crystal & space group & method & remark & calculated reach of empty surface states into the gap [eV] & calculated reach of filled surface states into the gap [eV] & calculated part of the gap that surface states fill [eV] \\
\hline
MgZnBe2Te4 & P21 & a search for surface states (r²SCAN+rVV10) & may differ on a face or cut of like energy & 0.00 & 0.00 & 0.00 \\
monoclinic strontium dicarbide & C2/m & a search for surface states (r²SCAN) & - & 0.00 & 0.24 & 0.24 \\
Mg4InPTe4 & Imm2 & a search for surface states (r²SCAN) & - & 0.00 & 0.00 & 0.00 \\
rock salt radium oxide & - & a search for surface states (r²SCAN) & - & 0.00 & 0.18 & 0.18 \\